Computed values

| formula | symmetry | case | experimental value | method | result |
|---|---|---|---|---|---|
| zirconium disilicide (ZrSi2) | I4/mmm | - | ZrSi2 (phase not stated): density = 4.88 g/cm³ (orthorhombic) | DFT-r2SCAN | density ρ 4.982 g/cc; mean nearest-neighbour distance 2.656 Å; lattice parameter along the a axis 3.267 Å; unit-cell edge length c 9.208 Å; minimum distance from Zr to any other atom 2.851 Å |
| CaPt3B | P4mm | - | - | r2SCAN+rVV10 | DOS near E_F (about ±0.2 eV) 0.321 states/eV per atom |
| beta-lead dioxide | P4_2/mnm | biaxial ε_∥ = +1.5%, (110) plane | - | SG4 | strain energy E_s 6.308 meV per atom; average in-plane stress (tensile positive) 4.926 GPa |
| NbTa2Mo | F-43m | - | - | rSCAN | DOS near E_F (about ±0.2 eV) 1.063 states/eV per atom; average Fermi velocity 6.006 10⁵ m/s |